Computed values

1. hydroxylated α-cristobalite SiO<sub>2</sub>(101) (4.9 OH/nm², single silanols), etch step (*NH)2(*O)SiF + HF(g) + HF(g) → (*NH)2SiF2 + *OH + HF(g) (HF breaking the Si-O back bond, with a second HF as the proton's relay; NH in place of two of the site's O neighbours), simulation cell of 1.63 nm²: HSE06-D3(BJ)//r2SCAN+rVV10 with a ωB97M-V cluster correction (remark: not checked against measurements; a better way to the gas may need less) desorption energy of the gaseous product 0.48 eV